DFT results

Q: What does r2SCAN give for monoclinic intermetallic Ba$_{3}$Pd$_{3}$Au (C2/m, monoclinic)?
A: The barium 5p occupation number per atom is 6.0, the mean energy of the filled barium 5p states measured from the Fermi level is -13.75 eV, the palladium 4d occupation number per atom is 9.7, the mean energy of the filled palladium 4d states measured from the Fermi level is -2.32 eV, the gold 5d occupation number per atom is 9.8 and the mean energy of the filled gold 5d states measured from the Fermi level is -4.53 eV.